N absorbed interstitially just under the (111) surface of Ir, the most weakly bound atom of an adsorbed layer of 5.2 N atoms/nm² (3 per cell), with the others left on the surface, most stable site up to 2.15 Å deep; rev-vdW-DF2; largest shift in a host atom's position caused by all nitrogen atoms in the cell 0.42 Å; N-induced host strain energy (supercell total for all N atoms) 2.26 eV